Simulation summary

## low-density amorphous InGaZnO4 (5.53 g/cm³), O atom (bonded to 2 In and 1 Ga; 3.48 Å from the defect) at interstitial H (charge -1; as H on metal; nearest metals In at 1.8 Å, In at 2.0 Å, In at 3.3 Å, Zn at 3.4 Å and Ga at 3.4 Å)
DFT (r2SCAN) results
remark: not checked against measurements; a learned potential made the glass; usually not the lowest form at this charge; without the cell's charged background, about 0.2 eV higher per unit of positive charge; with the core hole its sign may differ
initial-state O 1s binding-energy shift (relative to its element's mean in the defect-free film): -0.27 eV
initial-state O 1s binding-energy shift (relative to the same atom without the defect): -0.01 eV